DFT (r2SCAN) run on barium nickel silicide (BaNiSi2) (Cmcm) finished: bulk modulus B = 76 GPa
r²SCAN+rVV10 run on intermetallic ZrZnAl2 (P4/mmm) finished: bulk modulus B = 114 GPa